[r²SCAN] Co2Ge3S3 (R-3): magnetic moment = 0.00 μ_B/atom
[DD-r2SCANH with spin-orbit coupling] SrTiN2 (P4/nmm): lowest direct band-to-band transition energy minus band gap in DD-r2SCANH = 0.00 eV
[r2SCAN+rVV10] Fr2Rb2OBr2 (Pbam): E_form = -1.62 eV/atom
[r²SCAN] IrMoO4 (P21): largest atomic magnetic moment = 0.43 Bohr magnetons, saturation magnetization = 0.00 T, FM stabilisation energy against the most favourable competing order = -27 meV per magnetic atom
[PBE] Ti2Sb (I4/mmm): incompressibility = 111 GPa
[a learned potential, harmonic, on a structure that the potential relaxed and DFT didn't] AgBiSe2 (P-3m1): minimum optical mode frequency at Γ from a machine-learning force field (MLFF, imaginary modes negative) = 44 cm-1, maximum phonon frequency at Γ from a machine-learned interatomic potential (no NAC) = 153 cm-1, lowest phonon frequency at cell-doubling wavevectors from a machine-learning potential (negative if imaginary) = 17 cm-1, imaginary soft-mode frequency from an ML potential (most negative value, 0 if none) = 0 cm-1, highest phonon frequency from a machine-learned interatomic potential = 181 cm-1, average phonon frequency from a machine-learning interatomic potential = 92 cm-1
[r2SCAN+U+rVV10] Cs2MnF6 (Fm-3m): E_form = -2.96 eV/atom
[DD-r2SCANH with spin-orbit coupling] PbSeO3 (P21/m): lowest direct band-to-band transition energy minus band gap in DD-r2SCANH = 0.00 eV